First-principles data

[DFT-r2SCAN] MnFePt14 (Amm2): magnetic moment = 0.0 μB/atom
[r²SCAN+U] RbVOF3 (Pbam): magnetic moment = 0.0 μB/atom
[r²SCAN+U] 12R-Ba4CeMn3O12: magnetic moment = 0.0 μB/atom
[r²SCAN+U] NaMn2AsO6 (No. 146): magnetic moment = 0.8 μB/atom
[r²SCAN+rVV10] BiCu2Br6 (No. 12): magnetic moment = 0.1 μB/atom
[r²SCAN+U] FePaF6 (No. 71): magnetic moment = 0.6 μB/atom
[DFT-r2SCAN] Y4RuSn (No. 15): magnetic moment = 0.1 μB/atom
[DFT-r2SCAN] La3GaSi3 (No. 44): magnetic moment = 0.1 μB/atom